Computed values

At the r²SCAN+rVV10 level, TmCaRbBr6 in P-31c shows a nearest neighbours (Tm–Br) of 2.76 Å, a nearest neighbours (Ca–Br) of 2.88 Å and a nearest neighbours (Rb–Br) of 3.37 Å.
At the r2SCAN meta-GGA level, Ti4N in Pm-3m shows a nearest neighbours (Ti–N) of 2.08 Å and a nearest neighbours (Ti–Ti) of 2.94 Å.
According to r2SCAN meta-GGA, WNbTa6 in Cmmm has a nearest neighbours (Ta–W) of 2.83 Å, a nearest neighbours (Ta–Ta) of 2.84 Å and a nearest neighbours (Ta–Nb) of 2.85 Å.
At the r²SCAN+rVV10 level, C12H12AgK5N2O22S4 in P-1 shows a nearest neighbours (Ag–O) of 2.26 Å and a nearest neighbours (K–O) of 2.64 Å.